{"formula": "adsorbate-free (111) surface of CoSi2 with Si/Co/Si as its top three atomic layers", "case": "surface Co atom (bonded to 6 Si, and to C and Al of the adsorbate; 0.1 Å below the adsorbate-free surface's top heavy atom) beside intact adsorbed AlMe3, 0.91 nm⁻² coverage", "xc": "RPBE ΔSCF on r²SCAN+rVV10 geometries", "remark": "its lab check passed, but had no case like this; at best metastable, as a reacted form is lower", "XPS chemical shift of Co 2p3/2 from the substrate component [eV]": -0.18}
{"formula": "bare Co(0001)", "case": "surface Co atom (bonded to 9 Co, and to 2 C of the adsorbate; 0.1 Å above the adsorbate-free surface's top heavy atom; one of 2 alike) beside reacted thiophene (rearranged), coverage 1.19 per nm²", "xc": "RPBE ΔSCF on r²SCAN+rVV10 geometries", "remark": "its lab check passed, but had no case like this; other products may be lower; about the mean of a spin-split line", "XPS chemical shift of Co 2p3/2 from the substrate component [eV]": -0.02}